Computed values

Task: estimate the r2SCAN on HSE06 geometries result for a Rh substitutional on Ge (Rh_Ge) in rutile germanium dioxide (charge 0, spin 1/2, about D2h symmetry, nucleus: O with 3 Ge at 1.87 to 1.92 Å, 3.46 Å from the atom with the most spin, mean of 4 alike) (remark: in a test radical the isotropic part was over 25% off the all-electron value).
Answer: isotropic ¹⁷O hyperfine constant A_iso 0.89 MHz and A_dip(¹⁷O) (A∥ = A_iso + 2A_dip) 0.36 MHz

Task: estimate the r2SCAN on HSE06 geometries result for F on O's site next to Hf on Zr's site in monoclinic ZrO2 in P21/c (charge 0, spin 1/2, on the O site with 3 Zr at a mean 2.09 Å, about C1 symmetry, nucleus: O with 4 Zr at 2.16 to 2.26 Å, 4.0 Å from the atom with the most spin).
Answer: ¹⁷O quadrupole coupling constant -0.53 MHz and net unpaired spin inside the atomic Voronoi polyhedron 0.026 electrons

Q: What does HSE06 ΔSCF on r2SCAN+rVV10 geometries give for a C atom (bonded to 3 H and N; C-N 1.46 Å; one of 2 alike) of intact adsorbed SiMe2(NMe2)2 on bare monoclinic HfO2(001) (coverage 0.95 per nm²) (remark: not checked against measurements; the surface is metastable, as it has a lower form; a bond of the surface opens)?
A: The change in C 1s binding energy from that of C bonded to one N and 3 H in bis(dimethylamino)dimethylsilane vapour is 0.23 eV.

Q: What does HSE06-D3(BJ)//r2SCAN+rVV10 give for the etch reaction CoO(s) + 2 HCl(g) + 2 PMe3(g) → CoCl2(PMe3)2(g) + H2O(g) of solid CoO in Fm-3m (remark: only r2SCAN+rVV10 has a lab check's verdict; another spin state is close in energy)?
A: The overall reaction energy per atom removed is -2.24 eV.

Task: estimate the rev-vdW-DF2 result for an ordered monolayer of the thiol C6HF5S (R-SH → RS* + ½ H2, R = pentafluorophenyl) on uncoated TiN(100) substrate (3.74 molecules per nm², 2 per cell) (remark: this kind of calculation missed its lab check).
Answer: d_SAM (top uncoated-surface atom to top adsorbate atom, excl. H) 7.2 Å

Q: What does optB88-vdW//rev-vdW-DF2 give for the reaction Ni(CH3CH(CH2)NCHCHNCH(CH3)CH3)(iPr-dad)* → Ni(iPr-dad)* + CH3CH(CH2)NCHCHNCH(CH3)CH3* on Al-terminated NiAl(100) (iPr-dad: 1,4-diisopropyl-1,4-diazabutadiene) (remark: this method puts whole depositions too far uphill)?
A: The reaction energy for separately adsorbed reactants and products is -1.05 eV.

Q: What does rev-vdW-DF2 give for an ordered monolayer of the carboxylic acid C3H6O2 (R-COOH → RCOO* + ½ H2, R = ethyl) on bare Pt(111) substrate (3.75 molecules per nm², 1 per cell) (remark: not checked against measurements)?
A: The energy of reaction per attached molecule starting from the unfunctionalised substrate and the gas (negative if downhill) is -0.40 eV, the reaction energy per unit area relative to the uncoated surface and gas-phase molecules (negative = favorable) is -1.5 eV/nm² and the surface work function prior to functionalisation is 5.98 eV.

Q: What does r2SCAN+rVV10 give for the band of the C-H stretch of CH bonded to two C and Pt (2 modes per cell) at the reacting site after the step Pt(MeCp)Me3 → Pt(MeCp)Me2* + Me* on adsorbate-free Ir(111) (1.0 nm² cell) (remark: such values missed their lab check in r2SCAN+rVV10; other bonds also changed, which the equation doesn't show; the product may have lower forms)?
A: The intensity-weighted band center in the harmonic approximation is 3187 cm^-1, the 0→1 transition wavenumber (Morse oscillator estimate) is 3060 cm^-1 and the ω_harm (D in place of H) is 2355 cm^-1.

Task: estimate the HSE06 on r2SCAN geometries result for heavily Si-doped InAlP2 (P-4m2) with 6.25% substitution on the In sublattice (6.8×10²⁰ cm⁻³) (ordered alloy, periodic array of neutral dopants, at the undoped r2SCAN lattice, no spin-orbit coupling) (remark: not checked against measurements).
Answer: height of the Fermi level above the conduction band bottom for rigid-band doping of the pure crystal to the same free-electron density 0.297 eV and rigid-band density of states at the Fermi level of the undoped host at the same electron concentration 4.6e+21 per eV per cm³

Q: What does PBEsol ΔSCF on r2SCAN+rVV10 geometries give for a surface Si atom (bonded to 2 Si and 3 Ti, and to S of the adsorbate; 0.1 Å below the adsorbate-free surface's top heavy atom) beside adsorbed atomic S on bare C54-TiSi2(001) (coverage 0.64 per nm²) (remark: its lab check passed, but had no case like this; the thin slab distorts; the surface is metastable, as it has a lower form)?
A: The binding energy of the Si 2p3/2 photoemission line (zero at the Fermi level, calibrated using one measured line) is 99.77 eV and the Si 2p3/2 CLS relative to the substrate component is 0.61 eV.

Task: estimate the DFT (r2SCAN) result for an O atom (bonded to 1 Ga and 2 Zn; 3.21 Å from the defect) at interstitial H (charge -1; as a hydroxyl; nearest metals Ga at 2.2 Å, Ga at 2.5 Å, Zn at 2.6 Å, Zn at 2.6 Å and Zn at 2.9 Å) in amorphous Ga-Zn oxide (Ga:Zn = 1:5) (remark: not checked against measurements; a learned potential made the glass; it may ionize in a larger cell; metals trap two of the electrons, and in HSE06 such forms are almost never as stable as charge +1; without the cell's charged background, about 0.2 eV higher per unit of positive charge; with the core hole its sign may differ).
Answer: initial-state O 1s core-level shift (CLS) from the mean O binding energy in the defect-free film -0.45 eV and initial-state O 1s core-level shift (CLS) from the same atom's binding energy in the pristine structure -0.20 eV

Task: estimate the HSE06 on r2SCAN geometries result for a Ga atom (bonded to 4 O; 3.60 Å from the defect) at interstitial H (charge -1; as a hydroxyl; nearest metals In at 2.4 Å, Ga at 2.5 Å, Ga at 2.7 Å, In at 2.8 Å and In at 2.8 Å) in amorphous In-Ga-Zn oxide (In:Ga:Zn = 1:4:1) (remark: such values missed their lab check; a learned potential made the glass; metals trap two of the electrons, and in HSE06 such forms are almost never as stable as charge +1; includes a lasting rearrangement of the glass).
Answer: nuclear quadrupole coupling constant C_Q of ⁷¹Ga 16.6 MHz

Task: estimate the RPBE + transition-state theory with r2SCAN vibrations result for a vacant Si site on the Si-terminated (101) facet of LaSi2 (structure type ThSi2) (top atoms shifted to the lowest form found in the cut's own cell) (remark: the same calculation in r2SCAN missed its lab check on pure metals' adatoms; this form of the face wouldn't be stable in equilibrium).
Answer: log10 of the defect diffusivity along [010] in cm²/s at 300 °C -8.2

Task: estimate the RPBE//rev-vdW-DF2 result for the H-elimination step Mo((CH3)3CN)2(N(CH3)2)2* → Mo((CH3)3CN)2(CH3NCH2)(N(CH3)2)* + H* on an Mo(321) surface carrying 7.8 O atoms nm⁻² (1.67 nm² cell) (remark: the layer rearranges into a higher form than its reference, and a lower one may exist).
Answer: transition-state energy referenced to the vapor-phase reactant 2.51 eV

Task: estimate the r2SCAN+rVV10 result for the ligand transfer F* + Ga(NMe2)3 → NMe2* + GaF(NMe2)2, which hands NMe2 to a top In atom (originally bonded to 3 O and 3 F) on bixbyite-structure In2O3(111) fluorinated to 3.4 F per nm² (1.78 nm² cell) (remark: its electronic state is in doubt; the product has a lower form).
Answer: change in zero-point energy from the separated reactants to the separated products 0.00 eV

Task: estimate the r2SCAN + Kubo-Greenwood on PBEsol geometries result for randomly placed Zr atoms on Rh sites in rhodium in Fm-3m, #225 (2.9 per 100 lattice sites, atoms at rest, averaged over directions).
Answer: ρ_res 8.5 μΩ·cm and specific residual resistivity of the defects ρ_0/c 2.9 μΩ cm per % of sites

Q: What does hybrid DFT (HSE06) give for C on O's site with added H near the interface of amorphous SiO2 on amorphous InGaZnO4 (2.5 Å into the amorphous InGaZnO4 from interface 2) (remark: one site in one model; the glass itself may hold the carrier; the passivant doesn't stay bonded at the defect; includes a wider rearrangement of the stack; an unsure charge correction; its depth differs with its charge; this method missed its lab check)?
A: The (+7/+5) charge transition level above the VBM of amorphous InGaZnO4 is 2.45 eV and the (+5/-1) charge transition level above the VBM of amorphous InGaZnO4 is 2.51 eV.

Task: estimate the LDA on PBEsol geometries result for Ru36W24N40 (amorphous) (melt-quenched) (remark: a learned potential made the glass).
Answer: electronic density of states at the Fermi energy 0.53 states/(eV atom)

Q: What does harmonic transition-state theory on rev-vdW-DF2 give for the reaction SiClF2* → SiClF* + F* on Si-terminated ZrSi2(021) (axes c < a < b) (remark: this method missed its lab check on barriers)?
A: The 200 °C forward rate constant, log10(k/s⁻¹) is 2.6, the 300 °C forward rate constant, log10(k/s⁻¹) is 4.3, the 400 °C forward rate constant, log10(k/s⁻¹) is 5.5 and the log10 of the reverse rate coefficient in s⁻¹ per surface site at 300 °C, for unit coverages of the reacting species is 3.7.

Task: estimate the harmonic transition-state theory on RPBE//rev-vdW-DF2 result for the reaction cyclo[C(CH3)CHCCHCH]* → cyclo[C(CH2)CHCCHCH]* + H* on Al-terminated D023-ZrAl3(110).
Answer: 200 °C forward rate constant, log10(k/s⁻¹) -0.1, 300 °C forward rate constant, log10(k/s⁻¹) 2.0, 400 °C forward rate constant, log10(k/s⁻¹) 3.5 and log10 of the reverse rate coefficient in s⁻¹ per surface site at 300 °C, for unit coverages of the reacting species 8.1

Task: estimate the HSE06 on r2SCAN geometries result for a Zn atom (bonded to 4 O at 1.89 to 1.99 Å) in a-GaZnO (Ga:Zn = 2:1) (defect-free, quenched sample 4) (remark: such values missed their lab check; a learned potential made the glass).
Answer: zinc-67 quadrupolar coupling C_Q 19.1 MHz

Q: What does RPBE ΔSCF on r2SCAN+rVV10 geometries give for a C atom (bonded to 3 F and C; one of 2 alike) of intact adsorbed hexafluoroacetylacetone (enol) on bare NiSi(010), in the setting Pnma, whose b is the shortest axis (coverage 0.89 per nm²) (remark: not checked against measurements; the thin slab distorts; the surface is metastable, as it has a lower form)?
A: The core-level C 1s binding-energy shift (relative to C bonded to 3 F and C in gaseous Hhfac, a mean over 2 such atoms, after adding the adsorbate-free surface's work function) is -2.38 eV.

Q: What does hybrid DFT (HSE06) give for a Si dangling bond (backed by three N) with P in place of the Si near the interface of Si3N4 on the polar faces of GaN (5.1 Å into the amorphous Si3N4 from interface 2, the N face, (000-1), of GaN against Si3N4) (remark: one site in one model; a metastable level; the defect moves or rebonds away from this site; this method missed its lab check)?
A: The (+2/+1) charge transition level above the VBM of GaN is 1.18 eV.

Q: What does DD-PBE0 give for the F_O defect in a-In-Zn-O (In/Zn = 1/5) (at an O site originally bonded to Zn at 1.96 Å, Zn at 1.99 Å, Zn at 2.01 Å, Zn at 2.09 Å) (remark: a learned potential made the glass; not checked against measurements; one site in one model; one of its charges may have a lower form; includes a lasting rearrangement of the glass)?
A: The trap depth E_c − E_t (+1/-1) is -1.04 eV.

Task: estimate the RPBE on rescaled r2SCAN geometries result for a free-standing 1.12 nm thick (101) film of CuAl2 in I4/mcm (18 atomic layers, both faces Al-terminated and cut 0.34 Å above the next Cu layer, with 4.3 O atoms/nm² adsorbed in an ordered layer on the top face, 300 K, current along [1-1-1]) (remark: not checked against measurements).
Answer: width-normalized ballistic conductance 6.60 G₀/nm, conductance per unit cross-section in the ballistic limit 0.446 ×10¹⁵ S/m², conductance per unit cross section relative to bulk in the ballistic limit 0.459 and fraction of bulk conductivity at the same constant scattering time 0.246

Q: What does DFT-PBEsol give for the vacancy–B complex (V_Nb–B_i) in niobium disilicide in P6222, #180 (in a hole beside the vacant site) (remark: not checked against measurements)?
A: The formation energy relative to that of off-center B on Nb's site is -0.82 eV, the relative formation energy of B (most stable site = 0) under extreme Nb-rich conditions, at which a native defect forms at no energy cost is 4.85 eV, the relative formation energy of B (most stable site = 0) under extreme Si-rich conditions, at which a native defect forms at no energy cost is 0.00 eV and the formation energy relative to the most stable B site, at the midpoint of the chemical potential range is 2.06 eV.

Task: estimate the HSE06 ΔSCF on r2SCAN+rVV10 geometries result for a Co atom (bonded to 7 C, and to Ga of the surface) of intact adsorbed CoCp(CO)2 on bare GaAs (110) substrate (coverage 0.74 per nm²) (remark: not checked against measurements; less sure, as electrons probably drifted into a level that the hole pulls down; less sure for a transition metal in a compound).
Answer: core-level Co 2p3/2 binding-energy shift relative to Co bonded to 7 C in gaseous CoCp(CO)2 -0.47 eV

Q: What does HSE06 on r2SCAN+rVV10 geometries give for a bilayer of GaSe-type GaInS2 (S-Ga-In-S from the bottom) on SnS2 in AbC AbbA stacking (sites lettered from the bottom, anions in capitals, strained to a common lattice) (remark: not checked against measurements)?
A: The computed band gap E_g is 1.69 eV.

Q: What does hybrid DFT (HSE06) give for a Ca substitutional on Zr (Ca_Zr) in ordered Hf0.5Zr0.5O2 in Cmmm, #65?
A: The distance between Ca and its nearest neighbor O in the +1 charge state is 2.12 Å, the Ca off-site displacement, q = +1 is 0.35 Å, the distance between Ca and its nearest neighbor O in the -2 charge state is 2.24 Å and the Ca off-site displacement, q = -2 is 0.01 Å.

Q: What does ωB97M-V//ωB97X-D3(BJ) give for the gas-phase ion-pair formation e⁻ + RuH(iPr-amd)(CO)2 → RuH(CO)2⁻ + iPr-amd⁺ (rearranged) + e⁻ (iPr-amd: N,N'-diisopropylacetamidinato) (remark: not checked against measurements)?
A: The reaction threshold energy from thermochemistry at 0 K is 8.13 eV.

Q: What does RPBE//rev-vdW-DF2 give for the reaction Hf(CH3)2Cp2(g) + SiCl4(g) + 9 H2(g) → HfSi(s) + 9/2 C2H4(g) + 3 CH4(g) + 4 HCl(g) (remark: this method missed its lab check, putting depositions too far uphill)?
A: The reaction energy (electronic) is -0.58 eV, the reaction Gibbs energy at 200 °C with all gaseous species at partial pressures of 1 bar is -0.87 eV, the reaction Gibbs energy at 300 °C with all gaseous species at partial pressures of 1 bar is -1.13 eV and the reaction Gibbs energy at 400 °C with all gaseous species at partial pressures of 1 bar is -1.36 eV.

Q: What does G0W0@r2SCAN + r2SCAN relaxation energies give for the Pd interstitial (Pd_i) in silicon carbodiimide nitride in Aea2, #41 (remark: a lower state may be missing; less sure for a partly filled d or f shell; the host's gap may be too narrow; not converged with the cell's size; not checked against measurements)?
A: The trap level E_t − E_v (+1/0) is 2.82 eV.